Simulation summary

Formula  Symmetry  Case  Functional  Remark  Incompressibility [GPa]  expt.
ordered Hg0.5Zn0.5Se0.5Te0.5  No. 156  -  Stillinger-Weber (force field)  -  55  -
Ru2PtNiAl4  No. 6  -  MACE-MPA-0 (machine-learned potential)  doubtful: it relaxed to a cell whose proportions differ from the given one's by over 8%  139  -
NaCl-type copper monoxide  -  on the lattice of NiO  PET-OMat-S (machine-learned potential)  -  161  -
LiAlPtSn  No. 216  -  PBEsol  -  109  -
ScGa2AlO6  No. 8  -  MACE-MPA-0 (machine-learned potential)  -  153  -
ordered Mg0.5Zn0.5O  No. 31  -  PBEsol  -  133  -
RhCuAl4  P4/mmm  -  PET-OMAD-S (machine-learned potential)  -  111  -
ordered Hf0.5Ti0.5N  No. 12  -  PET-MAD-S 1.6 (machine-learned potential)  -  230  -
In6GaAlAs8  Pm  -  PET-OMAD-S (machine-learned potential)  -  55  -
MnAu  No. 221  -  PET-OMat-S (machine-learned potential)  not the ground state  104  -
TlGaF4  No. 119  -  r2SCAN  -  27  -
PbBe3O4  No. 190  -  PBE  -  138  -
rock salt strontium monoxide  -  -  revPBE+D3(BJ)  -  88  bulk modulus 88 GPa (rocksalt, adiabatic)
Ga3Al3N5P  No. 156  -  PET-MAD-S 1.6 (machine-learned potential)  -  168  -
Ge5C7  No. 156  -  GFN1-xTB (tight binding)  -  86  -
Li2S  P63/mmc  -  PBEsol+U  -  43  Li2S (Fm-3m): bulk modulus 52 GPa
Al2CS  R-3m  -  PET-MAD-S 1.6 (machine-learned potential)  -  142  -
ordered PbGe1.5Si3.5  No. 8  -  SevenNet-l3i5 (machine-learned potential)  -  56  -
ordered Ga0.5Al0.5As0.5Sb0.5  No. 156  -  PBEsol  -  61  -
YAlInN3  No. 156  -  PBEsol  -  191  -
MnFeNi6  No. 123  -  SevenNet-0 (machine-learned potential)  -  163  -
Ru2CoPtSi8  No. 10  -  PET-OMat-S (machine-learned potential)  -  158  -
Ta5Nb  No. 10  -  PET-MAD-S 1.6 (machine-learned potential)  -  130  -
RbBiF4  No. 166  -  SevenNet-l3i5 (machine-learned potential)  -  42  -